Calculated properties

Calculations on a cobalt-for-aluminum substitution (Co_Al) in α-Al2O3 with DD-RSH-CAM (remark: this method missed its lab check on levels) yield a ZPL of the conduction-band-to-defect transition (initial charge state 0) of 5.94 eV, a relaxation energy E_rel (electron capture, initial charge 0) of 1.33 eV, an average phonon energy ⟨ħω⟩ for electron trapping at a defect of charge 0 of 92 meV, a lower-bound estimate of the Huang–Rhys parameter S for electron trapping in charge state 0 of 14.4, a classical activation energy for non-radiative electron capture by a centre of charge 0 of 4.01 eV and an E_em (radiative e⁻ capture, initial charge 0) of 4.61 eV.
Calculations on S at the Σ11 (113)[1-10] symmetric tilt grain boundary in bcc Mo (area per solute atom of 0.99 nm²) with r²SCAN (remark: not checked against measurements) yield a free surface segregation energy E_seg (bulk Mo substitutional reference, as-cleaved solute site, exothermic negative) of -4.53 eV.
Calculations on a 5-layer stack of MoS2 in AbA CaC AbA CaC AcA stacking (site order: bottom to top, uppercase = anion) with r2SCAN+rVV10 (remark: not checked against measurements) yield a binding energy per pair of adjacent layers of 22.19 meV Å⁻², a dipole potential step (upper vacuum relative to lower vacuum) of 55.5 mV and an out-of-plane dipole moment per unit area P_2D (positive upward) of 0.491 pC/m.
Calculations on interstitial molecular O2 in amorphous In-Ga-Zn-O with In:Ga:Zn of 1:1:2 (E_F = E_CBM, with respect to O2(g), site bordering a void, geometry at charge 0: spin-triplet O2, both O atoms without metal bonds) with DD-PBE0 (remark: a learned potential made the glass; not checked against measurements, and a related check on crystals missed; without dispersion; one site in one model) yield a formation energy at charge 0 of 1.25 eV, a formation energy at charge -1 of 0.27 eV and a formation energy at charge -2 of -0.20 eV.
Calculations on Mn at the Σ3 (111)[1-10] symmetric tilt grain boundary (coherent twin) in fcc Cu (substituting for Cu, 3.01 solute atoms per nm²) with PBEsol + Landauer transport (remark: the same calculation in r2SCAN missed its lab check on pure metals' clean boundaries; the solute hardly binds there; the solute's site lies off the boundary plane; what a magnetic solute adds depends strongly on the functional; may not be converged) yield a solute-induced increase in specific grain boundary resistance of 0.154 fΩ m², a resistance-area product of 0.180 fΩ m², a mean probability of electron backscattering at the interface of 16.7 % and a G/A (Landauer) of 0.9279 ×10¹⁵ S/m².
Calculations on the reaction Ti-O + H2O → Ti-OH + H-O of one molecule with one Ti-O bond in amorphous SrTiO3 (at one 1.96 Å bond picked for a low product, with the attacked Ti bonded to 5 O, and the leaving O to 2 Ti and 1 Sr at angles of 103° and 121° to the bond, in the product) with r2SCAN+rVV10 (remark: a learned potential made the glass; other bonds change too; the attacked bond doesn't fully break) yield a Bader charge on the attacked Ti atom of 2.27 e, a q_Bader(leaving O) of -1.37 e, a net Bader charge on the reacting molecule's O of -1.32 e and a q_Bader(transferred H) of 0.66 e.
With harmonic transition-state theory on rev-vdW-DF2, we obtain for the formation of Mo(NH2)I* and HI* from Mo(NH2)I2* and H* on the (001) facet of β-Mo2N terminated by both molybdenum and nitrogen (remark: this method missed its lab check on barriers; the program warned about an electronic state; the barrier may be far too high, as the path may not begin at the reactant's lowest pose; probably too high; only an estimate, as no saddle converged) a log10 of the forward rate constant in s⁻¹ at 200 °C, per site at unit coverages of -11.1, a log10 of the forward rate constant in s⁻¹ at 300 °C, per site at unit coverages of -6.6, a log10 of the forward rate constant in s⁻¹ at 400 °C, per site at unit coverages of -3.5 and a log₁₀(k_−1/s⁻¹), reverse step, per site with θ = 1 for each reacting adsorbate, T = 300 °C of 9.1.
Calculations on a vacancy of Si next to interstitial Li in diamond cubic Si (Fd-3m) (net spin 2 μB at charge +1 and 3 μB at charge 0) with r²SCAN (remark: the spin is unsure; this method missed its lab check) yield a (+1/0) charge transition level above the VBM of 0.00 eV and a (+1/0) charge transition level below the CBM of 0.77 eV.
With r2SCAN+rVV10, we obtain for HfI4 adsorbed on bare CoSi2(111), ending in a Si-Co-Si trilayer (coverage 0.91 per nm², intact) (remark: at best metastable, as a reacted form is lower in r2SCAN+rVV10) a sum of the net atomic Bader charges over the adsorbate of 0.21 e and a Δφ upon adsorption of -0.35 eV.
Calculations on the reaction Hf* + F* + CF3COOH(g) → Hf(CF3COO)* + HF(g) at a top Hf atom (originally bonded to already come out onto the surface, 6.3 Å from its site, and has 6 F) on m-HfO2(-111) fluorinated to 18.3 F per nm² (with surface reconstruction, 1.31 nm² surface cell) with r2SCAN+rVV10 (remark: not checked against measurements; the surface has many rebuilt forms, and lower ones may exist; the surface is metastable, as it has a lower form) yield a reaction energy for uptake of the ligand of -0.09 eV.
With ωB97M-V//PBE0-D3(BJ), we obtain for the gas-phase reaction ScCp3 + HF → ScCp2F + CpH (remark: not checked against measurements; the reactants first form a complex; the barrier from the reactants' complex may be much higher) a one-step barrier height in enthalpy at 298 K with respect to the free reactants of -54.2 kJ/mol, a Gibbs free energy of activation at 298 K and 1 bar (one step, relative to separated reactants) of -14 kJ/mol, a Gibbs free energy of activation at 500 K and 1 bar (one step, relative to separated reactants) of 14 kJ/mol and a Gibbs free energy of activation at 700 K and 1 bar (one step, relative to separated reactants) of 43 kJ/mol.
With r²SCAN, we obtain for a Zn atom (bonded to 4 O; 2.25 Å from the defect) at interstitial H (charge +1; as a hydroxyl; nearest metals Zn at 2.2 Å, In at 2.5 Å, In at 2.5 Å, Zn at 2.7 Å and In at 2.8 Å) in amorphous oxide of In and Zn in the atomic ratio 5:1 (remark: such values missed their lab check; a learned potential made the glass; the sign means little, as η is near 1) a ⁶⁷Zn C_Q of 19.9 MHz and a η_Q of 1.
Calculations on the aqueous scission of the germanium–silicon bond in GeH2(SiH3)-SiH3 (a molecular model for SiGe) by HF in the presence of H3O⁺ (explicit solvation by 3 extra waters, 1 molar etchant in preassociated form, direct channel, not via an adduct) with ωB97M-V/C-PCM//B3LYP-D4 (remark: this method missed its lab check; the change with temperature is unreliable; ωB97M-V's barriers for Ge and SiGe are far above those from measured etch rates) yield a log10 of the pseudo-first-order Eyring rate constant per bond in s⁻¹ at 80 °C and 1 mol/L preassociated etchant of -28.1.
Calculations on the reaction [NbOCl2(OH)(H2O)2](aq) ⇌ [NbOCl2(OH)2(H2O)]⁻(aq) + H⁺(aq) with PBE0-D3(BJ)/SMD//B3LYP-D4 with 12 explicit outer waters (remark: the same calculation in ωB97M-V/SMD missed its lab check; the method's mean absolute error on like measurements is 2.2 log units) yield an acid ionization constant (pK_a) at 25 °C of 2.3.
Calculations on an ordered monolayer of the thiol C7H8S (R-SH → RS* + ½ H2, R = benzyl) on unmodified ruthenium (0001) (areal density 3.97 nm⁻², 2-molecule supercell) with rev-vdW-DF2 (remark: this kind of calculation missed its lab check; such tilts were far too large) yield an average inclination of the tails to the substrate normal of 56.5 deg.
With r2SCAN+rVV10, we obtain for a C atom (in C3H7Si; bonded to 2 H and 2 C) of reacted Si(nPr)Cl3 (split into C3H7Si (on W) and 3 × Cl (on W)) on bare W(110) (coverage 0.88 per nm²) (remark: other products may be lower) a bond length d(C-H) of 1.10 Å, a C-C bond length (min) of 1.52 Å, a longest C–C bond of 1.53 Å and a vertical distance above the highest heavy atom of the adsorbate-free surface of 4.3 Å.